compound	symmetry	case	method	remark	result	lab value
La2Ni2Sn	Immm, No. 71	-	DFT-PBEsol	-	atomic volume 21.4 A^3/atom	-
Rb3KH4	Pm-3m, No. 221	-	PET-OMAD-S (machine-learned potential)	-	atomic volume 25.4 A^3/atom	-
TaW2Nb	Pm, No. 6	cell parameters taken from TaW2Mo	DFT-HSE06	-	calculated VBM–CBM gap 0.00 eV	-
WS2	P63/mmc	on the lattice of WSe2	evGW0@r2SCAN	-	calculated VBM–CBM gap 1.12 eV	unstrained WS2 (P63/mmc): band gap 1.4 eV (bulk, indirect)
LaAuAl	Imm2	-	DFT-HSE06	-	calculated VBM–CBM gap 0.00 eV	-
CaMgTl2Br3Cl3	P1, No. 1	-	MACE-MPA-0 (machine-learned potential)	-	bulk modulus B0 23 GPa	-
Al3PAsSb	C2221	-	DD-RSH-CAM	-	calculated VBM–CBM gap 1.82 eV	-
YZrZn4	F-43m	-	rSCAN	doubtful: it includes the strain energy of another functional's geometry	formation energy -0.30 eV per atom	-